Computed values

Within r²SCAN, a Zn atom (bonded to 4 O; 3.68 Å from the defect) at interstitial H (charge -1; as H on metal; nearest metals Zn at 1.7 Å, Zn at 1.7 Å, Zn at 2.6 Å, Zn at 2.8 Å and Zn at 3.3 Å) in InGaZnO$_{4}$ in the amorphous state (remark: not checked against measurements; a learned potential made the glass; usually not the lowest form at this charge; includes a lasting rearrangement of the glass; without the cell's charged background, about 0.2 eV higher per unit of positive charge; with the core hole its sign may differ) is found to have an initial-state Zn 1s binding-energy shift (relative to its element's mean in the defect-free film) of -0.19 eV and an initial-state Zn 1s binding-energy shift (relative to the same atom without the defect) of 0.14 eV.